According to r2SCAN+U, Sc₂Cu₂CaO₆ (No. 139) has a magnetic moment of 0.00 μB/atom.
According to HSE06 hybrid DFT, Sc6WO12 (R-3) has an a-axis lattice thermal conductivity at 300 K (BTE, HSE06) of 5.23 W/(m·K), a lattice thermal conductivity along the b axis at 300 K from the Boltzmann transport equation with HSE06 of 5.23 W/(m·K), a lattice thermal conductivity along the c axis at 300 K (BTE, HSE06) of 6.73 W/(m·K), a MFP below which phonons contribute 50% of κ_lat at 300 K (HSE06, BTE) of 47.7 nm, a κL,avg (300 K, isotopically pure, BTE, HSE06) of 5.74 W/(m·K) and a HSE06-BTE ratio of four-phonon to total scattering for heat-conducting modes at T = 300 K of 6.7 %.
According to PBE0, chromic fluoride (No. 167) has a V/N of 12.4 Å³ per atom.
At the r2SCAN meta-GGA level, ordered Hg₀.₈Zn₀.₂Se (No. 160) shows a V/N of 28.1 Å³ per atom.